DFT results

With RPBE, we obtain for a regular In-O bond near the interface of Al2O3 on cation-terminated In0.5Ga0.5As(001) (0.5 Å into the amorphous Al2O3 from interface 1, the upper cation-terminated (001) face of In0.5Ga0.5As against Al2O3, total charge 0, reaction: among the atoms of In-O + HF, a step that breaks In-O and F-H and forms O-H) (remark: one path at one site in one model; not checked against measurements) an IS energy referenced to the separated reactants, neutral site and gas-phase HF of 1.15 eV and an E$_{FS}$ relative to neutral site + HF(g) of 0.05 eV.
Calculations on a regular Ge-Ge bond near the interface of GeO2 on Ge(001) (model 2) (0.0 Å into the Ge from interface 1, total charge 0, reaction: Ge-Ge + HF → Ge-F + H-Ge) with HSE06 (remark: one path at one site in one model; may include a change elsewhere in the stack; not checked against measurements) yield an IS energy referenced to the separated reactants, neutral site and gas-phase HF of -0.09 eV and a transition-state energy relative to the isolated neutral site and gas-phase HF of 1.86 eV.